DFT results

compound & space group & theory & remark & energy of mixing from Al2Cu and Al2Ir in the I4/mcm structure [meV/atom] \\
\hline
Ir3CuAl8 & P422, no. 89 & PET-OMAD-S (machine-learned potential) & doubtful: the cell and its end members may not have kept one structure & 35.10 \\
IrCuAl4 & I422, no. 97 & GGA-PBEsol & doubtful: the cell and its end members may not have kept one structure & -22.62 \\